First-principles data

DFT-r2SCAN gives GaSb:Cd (F-43m, N_Cd = 5.5×10²⁰ cm⁻³, 3.12% of Ga sites) (periodic array of neutral dopants, at the undoped r2SCAN+rVV10 lattice, site symmetry -43m) (remark: not checked against measurements) a ⟨d_NN⟩ around Cd of 2.732 Å, a magnitude of the Cd off-centring from the lattice site of 0.00 Å and an average nearest-neighbor distance of the replaced atom in the undoped crystal of 2.643 Å.
r2SCAN on rescaled RPBE geometries gives interstitial F (F_i) diffusion in hexagonal cobalt (Co) (space group P6_3/mmc, no. 194) (ferromagnetic) (remark: not checked against measurements; this functional tends to overestimate metals' moments) a migration barrier for 3D diffusion without ZPE correction of 0.41 eV and an energy barrier to diffusion in 3D with zero-point vibrational energy from RPBE of 0.38 eV.
DFT-r2SCAN predicts that O diffusion along the (20-21)[1-210] symmetric tilt grain boundary in hcp Ru (remark: this method missed its lab check) has an activation energy for migration of interstitial O along [1-210] of 1.04 eV and an activation energy for migration of interstitial O along [10-1-4] of 2.20 eV.
HISS gives interstitial H near the interface of Al2O3 on 4H-SiC(0001) (0.4 Å into the amorphous Al2O3 from interface 2, the C face, (000-1), of 4H-SiC against Al2O3, bonded to 1 C at charge +1, bonded to 1 C at charge -1) (remark: one site in one model; includes a wider rearrangement of the stack; the H stays a proton, with its electrons on the stack's own atoms; the same calculation in HSE06 missed its lab check) an effective correlation energy U_eff at charge state 0 of -3.92 eV.